- Ga7AlAs8 (No. 216), bismuth atom occupying an aluminum lattice site, atomically ordered alloy, growth limit most favourable to defect formation, bismuth and aluminum chemical potentials of 0 and -1.2 eV, respectively, measured from the elements: r2SCAN with HSE06 band edges (remark: not checked against measurements) E_f(q = +2, EF = E_VBM) 0.68 eV, E_f(q = +1, EF = E_VBM) 0.98 eV, E_f(q = 0, EF = E_VBM) 1.85 eV, formation energy with the Fermi level at midgap 1.72 eV
- C (Fd-3m), (310) surface, 18.0 Å slab, relaxed in the 1×1 cell, a cut that shares one atomic plane's atoms between the two sides: r²SCAN (remark: may be a surface state) ionization potential (IP) of the highest occupied state 5.44 eV
- α-cristobalite SiO2(101) terminated by 4.9 non-geminal single silanol groups per nm², reaction O-V(NMe2)3* → O-VH(NMe2)2* + MeN=CH2 (β-hydride elimination; following O-H* + V(NMe2)4 → O-V(NMe2)3* + HNMe2; the grafted V is bonded to one O of the surface), 1.63 nm² supercell: r2SCAN+rVV10 (remark: the initial surface has a lower form; the reference surface isn't in its lowest form) zero-point correction to ΔE_rxn, to the separated products -0.19 eV
- NiSi (No. 62), random distribution of Zr on the Si sublattice, defect-to-lattice-site ratio 12.0:100, corresponding to 24% of the silicon positions: r2SCAN on PBEsol geometries (remark: the lattice partly rebuilt itself on relaxing; a cell changed shape, which a film might not allow; not fully relaxed) approximate Ni share of the projected DOS at the Fermi level 73 %, approximate Si share of the projected DOS at the Fermi level 10 %, approximate Zr share of the projected DOS at the Fermi level 18 %
- amorphous In-Ga-Zn oxide (In:Ga:Zn = 1:2:1), O atom (neighbours Ga at 1.82 Å (which has 4 O), Ga at 1.86 Å (4 O), In at 2.18 Å (5 O)), defect-free, quenched sample 5, 1 eV broadening, energy scale calibrated to ZnO's measured peak: r2SCAN with half a core hole (remark: not checked against measurements; a learned potential made the glass) peak absorption cross section at the oxygen K edge (1st peak out of 2) 1.38 Mb, σ_peak (O K-edge, 2nd of 2 peaks) 0.58 Mb
- a rearranged form of bare C54-TiSi2(001), after adsorbing 0.6 N per nm², 1.57 nm² cell: r2SCAN+rVV10 (remark: a rebuilt layer, which a real surface needn't reach) total number of ruptured back bonds in the cell 11
- cubic Y2O3 (Ia-3), N on O's site next to a vacancy of Y, charge +1, spin 1/2, on the Y site with 6 O at a mean 2.28 Å, about C1 symmetry, nucleus: Y with 6 O at 2.22 to 2.43 Å, 3.62 Å from the atom with the most spin: r2SCAN on HSE06 geometries (remark: the isotropic part lacks core polarization) isotropic hyperfine constant a of yttrium-89 1.59 MHz, ⁸⁹Y dipolar hyperfine coupling constant T (A∥ = A_iso + 2T) -0.08 MHz
- bare TiN(111), ending in Ti, recoil ejection of N from the surface, outward normal impulse on the nitrogen atom, bound to the surface via 6 titanium neighbors and recessed 1.14 Å from the highest atom, 0.93 nm² simulation cell at 0 K: r²SCAN (remark: not checked against measurements; r2SCAN probably overstates the slab's magnetism) unrelaxed removal energy of neutral N (all atoms fixed) 8.67 eV
- amorphous gallium-zinc oxide (5:1 Ga:Zn), Zn atom (bonded to 5 O; 3.89 Å from the defect) at an O vacancy (charge +2; the missing O was bonded to 3 Ga; nearest metals Ga at 1.9 Å, Ga at 2.6 Å, Ga at 2.8 Å, Ga at 3.0 Å and Ga at 3.0 Å): HSE06 on r2SCAN geometries (remark: such values missed their lab check; a learned potential made the glass; includes a lasting rearrangement of the glass) ⁶⁷Zn NMR quadrupolar coupling parameter C_Q 30.3 MHz
- Si2CN4 (Aea2), interstitial K, with the pure elements as reservoirs: rev-vdW-DF2 with HSE06 band edges (remark: a lower state may be missing; not checked against measurements) formation energy with the Fermi level at midgap -0.93 eV, equilibrium charge state for a mid-gap Fermi level 1 e
- wet-chemical Ge-Si bond oxidation in SiGe (GeH3-SiH3 cluster) by aqueous H2O2 containing HF, 3 additional explicit water molecules, 1 M preassociated etchant, stepwise oxidation: ωB97M-V/SMD//B3LYP-D4 (remark: this method missed its lab check; ωB97M-V's barriers for Ge and SiGe are far above those from measured etch rates) Δ‡G at 25 °C (greatest increase from the reactants or any preceding local minimum) 128.4 kJ/mol, lg(k/s⁻¹) per bond from Eyring theory at 25 °C and c(preassociated etchant) = 1 mol/L -9.7
- Sn→Ru substitution (Sn in place of Ru) at the Σ3 (111)[1-10] symmetric tilt GB in CsCl-structure RuAl, Ru substitutional site, 1.2 Å off the boundary plane, 1 solute/0.62 nm²: r²SCAN (remark: not checked against measurements) bulk-to-segregation-site energy difference for the solute, substitutional in bulk RuAl as reference (negative = exothermic segregation) -0.03 eV
- a-InGaZnO4 (cooling rate 270 K/ps), In atom (bonded to 5 O; 2.60 Å from the defect) at interstitial H (charge +1; as a hydroxyl; nearest metals Zn at 2.6 Å, In at 2.6 Å, In at 2.7 Å, Zn at 2.9 Å and Ga at 3.2 Å): r²SCAN (remark: not checked against measurements; a learned potential made the glass; includes a lasting rearrangement of the glass; without the cell's charged background, about 0.2 eV higher per unit of positive charge; with the core hole its sign may differ) In 1s XPS binding energy shift (initial-state approximation) referenced to the mean of all In sites in the defect-free film 0.55 eV, initial-state contribution to the In 1s binding energy shift, referenced to the same atom with no defect present 0.05 eV
- InAs (F-43m) with Hf replacing 3.12% of the In atoms (5.6×10²⁰ cm⁻³), periodically repeated neutral impurity, at the pure host's r2SCAN+rVV10 lattice constants, SOC not included: LAK on r2SCAN geometries (remark: not checked against measurements; dopant states pin the Fermi level, so the carrier count is an estimate) electron–dopant coupling strength (RMS matrix element × cell volume, Δk = 0.90 Å⁻¹, 1.27 eV from the CB edge) 130 eV Å³
- amorphous Si2N2O terminated with 1.7 NH2, 3.4 OH and 3.4 NH per nm², O atom (in HO2; bonded to H and O; accepting an H bond from O, donating an H bond to N) of the adsorbed product of the step NH2* + H2O2 → OOH* + NH3, areal coverage of 0.85 per square nanometer: r2SCAN ΔSCF on r2SCAN+rVV10 geometries (remark: its lab check passed, but had no case like this; one small patch, and a learned potential made the glass; the surface is metastable, as it has a lower form; the product may have lower forms) initial-state part of BE(O 1s) − BE(substrate O 1s) 1.83 eV
- Si4O5N2 on Si(001), N atom (bonded to 3 Si at 1.72 to 1.77 Å; 3.8 Å from the defect's centre; 1.7 Å into the amorphous Si4O5N2 from the interface) at a Si dangling bond (backed by three Si, a model of the Pb1 centre) with added O (charge +1; 0.5 Å into the Si from the interface) in a stack: r2SCAN ΔSCF on HSE06 geometries (remark: atoms' shifts narrowly missed their lab check; one small model of the interface) N 1s core-level shift with respect to the mean binding energy in the interior of a-Si4O5N2 without the defect -0.05 eV
- wurtzite GaN (P63mc), As on N's site next to As on N's site, charge +1, spin 1/2, about Cs symmetry, nucleus: Ga with 4 N at 1.93 to 1.95 Å, 5.05 Å from the atom with the most spin, mean of 2 alike: HSE (remark: the isotropic part lacks core polarization) isotropic hyperfine parameter a(⁶⁹Ga) 13.0 MHz, ⁶⁹Ga anisotropic hyperfine parameter b (A∥ = a + 2b) 2.80 MHz
- anatase TiO2, manganese atom occupying a titanium lattice site, charge 0, spin 3/2, about D2d symmetry, nucleus: Mn with 6 O at 1.89 to 1.90 Å, part of the defect and with the most spin: HSE (remark: transition-metal guests' couplings missed their lab check; the orbital term is left out, and may be large) lowest-magnitude ⁵⁵Mn principal HFCC Aii -129 MHz, principal value of A(⁵⁵Mn) with the second-largest magnitude -130 MHz, A(⁵⁵Mn) principal value of largest magnitude -130 MHz, core-polarization contribution to the ⁵⁵Mn isotropic hyperfine constant -250 MHz
- β-Si3N4, defect pair of a titanium atom occupying a silicon lattice site and a nitrogen vacancy, ground-state configuration in each charge state: HSE (remark: the supercell may bias an open shell's anisotropy; not checked against measurements) formation energy change ΔE_form of the defect in charge state 0 for a -1.5% hydrostatic change in cell volume 22 meV, formation energy change ΔE_form of the defect in charge state 0 for a +1.5% hydrostatic change in cell volume -38 meV, strain-induced shift in formation energy under -2% in-plane biaxial strain on (001), charge state q = 0 -98 meV, strain-induced shift in formation energy under +2% in-plane biaxial strain on (001), charge state q = 0 -78 meV, ΔE_form (-1% strain, uniaxial stress ∥ [100], q = 0, most stable orientation) -32 meV, ΔE_form (+1% strain, uniaxial stress ∥ [100], q = 0, most stable orientation) -29 meV
- CH3O on MeCp-covered Rh(211) (MeCp coverage 1.7 nm⁻²), supercell area of 1.78 nm²: rev-vdW-DF2 (remark: this method missed its lab check on clean surfaces; the layer has a lower arrangement that the search missed) formation energy E_f with respect to gaseous CH4, H2O and H2 0.49 eV
- (-111)-oriented monoclinic ZrO2 after surface hydroxylation (4.5 × 10¹⁴ OH/cm² in bridging sites), Cl atom (bonded to Zr of the surface; accepting an H bond from O) of intact adsorbed Si(nPr)Cl3, areal coverage of 0.75 per square nanometer: HSE06 ΔSCF on r2SCAN+rVV10 geometries (remark: not checked against measurements; partly dissociated, with a bond stretched by over 18%; at best metastable, as a reacted form is lower; a bond of the surface opens) ΔBE(Cl 2p3/2) relative to Cl bonded to Si in gas-phase Si(nPr)Cl3 -2.97 eV
- polar orthorhombic (Pca21) Hf0.5Zr0.5O2 with Mg on 6.25% of the cation sites and compensating vacancies on 3.12% of the O sites, clamped to the polar phase's (001) plane at 0% biaxial strain, in its own lowest orientation, one quasi-random Hf15Zr15Mg2O62 cell: r2SCAN+rVV10 (remark: not checked against measurements) energy referenced to the polar Pca21 film 0.0 meV per formula unit
- CuAu-type InGaAs2, defect pair of a carbon atom occupying an arsenic lattice site and a tin atom occupying an indium lattice site, In and Ga in alternate (001) planes (the real alloy is mostly random), charge 0, atom: C with 2 Ga at 2.07 Å, 1 Sn at 2.21 Å and 1 In at 2.29 Å, part of the defect: HSE06 ΔSCF on r2SCAN geometries (remark: such values missed their lab check; one k-point can split like atoms by about 0.3 eV) C 1s XPS chemical shift vs. C on the As site (q = -1) 0.63 eV
- cubic BAs (F-43m), Rh on B's site, with the pure elements as reservoirs: r2SCAN with HSE06 band edges (remark: not checked against measurements) formation energy with the Fermi level at midgap 2.43 eV, equilibrium charge state for a mid-gap Fermi level 0.00 e